At the r2SCAN on HSE06 geometries level, a niobium dopant on a silicon site (Nb_Si) in quartz (silica) in P3₂21, trigonal (charge -1, spin 1, about C2 symmetry, nucleus: O with 1 Si at 1.58 Å and 1 Nb at 2.02 Å, 2.02 Å from the atom with the most spin, mean of 2 alike) shows a ¹⁷O NQCC of -2.65 MHz and a Voronoi atomic spin population ρ of 0.109 electrons.
At the r2SCAN on HSE06 geometries level, a chromium dopant on a hafnium site (Cr_Hf) in monoclinic hafnium oxide (charge 0, spin 1, about C1 symmetry, nucleus: O with 1 Cr at 2.06 Å and 3 Hf at 2.17 to 2.26 Å, 2.06 Å from the atom with the most spin) shows a ¹⁷O NQCC of -2.07 MHz and a Voronoi atomic spin population ρ of -0.013 electrons.